Simulation summary

When the reaction O-H* + HfCp2Cl2 → O-Hf(C5H5)2Cl* + HCl (HfCp2Cl2 = dichlorobis(cyclopentadienyl)hafnium) on amorphous SiO2 with 4.1 OH per nm² (1.45 nm² cell, gas at 10 Pa) is calculated with transition-state theory on ωB97M-V//r2SCAN+rVV10 (remark: r2SCAN+rVV10 missed its lab check on sticking probabilities; a lower path may exist; one patch of a glass that a learned potential made; the slab has a lower form), the log10 of the back-reaction rate constant in s⁻¹ at 250 °C is 10.4 and the log10 of the reactive sticking probability at 250 °C is -3.1.
We ran r2SCAN+rVV10 on a single N atom adsorbed on Mo(110) and found that its nearest-neighbor Mo distance at the lowest-energy site is 1.95 angstrom, its vertical adatom height in the most favourable adsorption site, referenced to the clean surface's outermost atom is 1.14 angstrom, its Bader charge at the most stable site is -1.28 e and its absolute Hirshfeld spin moment of the adatom at its most stable site is 0.00 μB.
When an isolated GaN(10-10) slab of 3 cation planes built from the P6_3mc wurtzite phase (pristine surface) is calculated with r2SCAN+rVV10 (remark: not checked against measurements), the average bond length in cation layer 1 from the surface (averaged over both surfaces) is 1.900 angstrom and the average bond length in cation layer 2 from the surface (averaged over both surfaces) is 1.949 angstrom.
When the Σ17(410)[001] STGB in fcc Cu is calculated with PBEsol + Landauer transport (remark: the same calculation in r2SCAN missed its lab check), the Sharvin-corrected specific resistance is 0.126 fΩ m², the R̄ is 12.6 % and the G/A (Landauer) is 0.9953 ×10¹⁵ S/m².
When a Zn atom (bonded to 4 O; 3.92 Å from the defect) at an O vacancy (charge 0; the missing O was bonded to 1 In and 3 Zn; nearest metals Zn at 1.5 Å, Zn at 1.7 Å, Zn at 1.8 Å, In at 2.3 Å and Zn at 3.3 Å) in non-crystalline In–Ga–Zn oxide with [In]:[Ga]:[Zn] = 1:1:4 is calculated with r2SCAN (remark: such values missed their lab check; a learned potential made the glass), the zinc-67 quadrupolar coupling C_Q is 17.9 MHz and the EFG tensor asymmetry is 0.69.
We ran r2SCAN on a Zn atom (bonded to 4 O; 3.97 Å from the defect) at an O vacancy holding one H (charge -1; as H on metal; the missing O was bonded to 4 Zn; nearest metals Zn at 1.6 Å, Zn at 1.8 Å, Zn at 1.9 Å, Zn at 2.1 Å and Zn at 2.9 Å) in amorphous GaZnO_x (Ga/Zn = 1/2) (remark: not checked against measurements; a learned potential made the glass; it may ionize in a larger cell; metals trap two of the electrons, and in HSE06 such forms are almost never as stable as charge +1; without the cell's charged background, about 0.2 eV higher per unit of positive charge; with the core hole its sign may differ) and found that its Zn 1s BE shift (initial state only) vs. mean Zn BE of the defect-free film is -0.38 eV and its initial-state Zn 1s core-level shift (CLS) from the same atom's binding energy in the pristine structure is 0.11 eV.
When an O atom (bonded to 4 In at 2.09 to 2.25 Å) in amorphous InGaO_x (In/Ga = 3/1) (pristine structure from quench run 4) is calculated with r2SCAN with semicore states (remark: such values missed their lab check; a learned potential made the glass), the nuclear quadrupole coupling constant C_Q of ¹⁷O is -3.14 MHz.
When the MnP-type NiSi(010)–C–MnP-type NiSi(010) junction with 3.5 C atoms per nm² (stacking from bottom to top, close-packed rows parallel) is calculated with PBEsol + Landauer transport (remark: the same calculation in r2SCAN missed its lab check on sharp joins of pure metals; an idealized interface), the Sharvin-corrected specific resistance is 1.05 fΩ m², the R̄ is 37.5 % and the G/A (Landauer) is 0.3558 ×10¹⁵ S/m².
When the gas-phase reaction Ti(OtBu)4 + H2O → Ti(OH)(OtBu)3 + tBuOH is calculated with ωB97M-V//PBE0-D3(BJ) (remark: not checked against measurements), the ΔH(298 K) of reaction is 18.0 kJ/mol, the ΔrG (298 K, 1 bar) is 6 kJ/mol, the ΔrG (500 K, 1 bar) is -5 kJ/mol and the ΔrG (700 K, 1 bar) is -16 kJ/mol.
When an isolated neutral P–Re atom pair (lowest state found, head-on (180° c.m. scattering), c.m. energies) is calculated with scalar-relativistic LDA (remark: not checked against measurements; lacks spin-orbit coupling, which matters here), the turning-point distance for a collision energy of 1 eV is 1.607 angstrom, the turning-point distance for a collision energy of 3 eV is 1.561 angstrom, the turning-point distance for a collision energy of 10 eV is 1.453 angstrom, the turning-point distance for a collision energy of 30 eV is 1.282 angstrom, the turning-point distance for a collision energy of 100 eV is 1.032 angstrom and the turning-point distance for a collision energy of 300 eV is 0.806 angstrom.
We ran HSE06 on r2SCAN geometries on an O atom (bonded to 2 In, 1 Ga and 1 Zn; 3.39 Å from the defect) at interstitial H (charge +1; as a hydroxyl; nearest metals Zn at 2.4 Å, In at 2.6 Å, In at 2.9 Å, In at 3.1 Å and Ga at 3.2 Å) in amorphous InGaZnO4 of low density (5.24 g/cm³) (remark: such values missed their lab check; a learned potential made the glass) and found that its nuclear quadrupole coupling constant C_Q of ¹⁷O is -3.60 MHz.
When the gas-phase reaction HfCl3(O2CH) → HfHCl3 + CO2 is calculated with transition-state theory on CCSD(T)//PBE0-D3(BJ) (remark: not checked against measurements), the base-10 logarithm of the high-pressure limiting rate constant (in s⁻¹) at 200 °C is -7.6, the base-10 logarithm of the high-pressure limiting rate constant (in s⁻¹) at 300 °C is -3.9 and the base-10 logarithm of the high-pressure limiting rate constant (in s⁻¹) at 400 °C is -1.3.